PET-MAD-S 1.6 (machine-learned potential) run on tetragonal AsBaCd2P [P4mm] finished: C11 = 78.37 GPa, C12 = 14.83 GPa, C13 = 27.04 GPa, C33 = 58.39 GPa, C44 = -2.97 GPa
GGA-PBEsol run on KLaHf2S6 [P4/mmm] (remark: doubtful: the cell is unstable against strain in DFT) finished: C11 = 166.7 GPa, C12 = 30.11 GPa, C13 = 44.48 GPa, C33 = 184.4 GPa, C44 = -64.00 GPa
RPBE run on rock-salt tin(II) selenide [Fm-3m] finished: C11 = 110.3 GPa, C12 = 11.31 GPa
MACE-MPA-0 (machine-learned potential) run on YAlO3 [R3m] finished: C11 = 344.4 GPa, C12 = 87.08 GPa, C13 = 38.55 GPa, C33 = 175.9 GPa, C44 = -24.95 GPa
PET-OMat-S (machine-learned potential) run on CdAu2Sn [F-43m] finished: C11 = 61.78 GPa, C12 = 83.06 GPa, C44 = 1.72 GPa
AM05 run on bcc titanium (remark: doubtful: the cell is unstable against strain in DFT) finished: C11 = 106.2 GPa, C12 = 120.8 GPa, C44 = 44.84 GPa
PBE+D3 run on cubic gold monobromide [F-43m] (remark: doubtful: the cell is unstable against strain in DFT) finished: C11 = 39.37 GPa, C12 = 42.79 GPa, C44 = -92.32 GPa
MACE-MPA-0 (machine-learned potential) run on cubic CuMoTi [F-43m] finished: C11 = 107.2 GPa, C12 = 106.6 GPa, C44 = -27.78 GPa
PET-MAD-S 1.6 (machine-learned potential) run on tetragonal AlNTa [P4/nmm] finished: C11 = 411.4 GPa, C12 = 168.7 GPa, C13 = 72.91 GPa, C33 = 294.4 GPa, C44 = -4.22 GPa
r²SCAN run on delta-zirconium(II) hydride (remark: doubtful: the cell is unstable against strain in DFT) finished: C11 = 72.45 GPa, C12 = 172.6 GPa, C44 = -55.31 GPa
SevenNet-l3i5 (machine-learned potential) run on tetragonal BaCuSe4Sn [I4mm] finished: C11 = 64.44 GPa, C12 = 48.40 GPa, C13 = 23.53 GPa, C33 = 48.14 GPa, C44 = -7.10 GPa
GGA-PBEsol run on Co2RuSi [Fm-3m] (remark: doubtful: the cell is unstable against strain in DFT) finished: C11 = 171.2 GPa, C12 = 273.9 GPa, C44 = 58.53 GPa
SevenNet-0 (machine-learned potential) run on hexagonal AlInSe3 [P6_3/mmc] finished: C11 = 58.57 GPa, C12 = 68.68 GPa, C13 = 43.48 GPa, C33 = 104.0 GPa, C44 = 19.32 GPa
SevenNet-0 (machine-learned potential) run on L12 Fe3Pd [Pm-3m] finished: C11 = 166.7 GPa, C12 = 167.6 GPa, C44 = 88.75 GPa
PET-MAD-S 1.6 (machine-learned potential) run on NaCl-type molybdenum mononitride (remark: doubtful: the cell is unstable against strain in DFT) finished: C11 = 516.9 GPa, C12 = 154.9 GPa, C44 = -52.50 GPa
SevenNet-0 (machine-learned potential) run on rhombohedral CaCdGe2Li4 [R-3m] finished: C11 = 66.98 GPa, C12 = 23.28 GPa, C13 = 20.50 GPa, C33 = 45.52 GPa, C44 = 1.19 GPa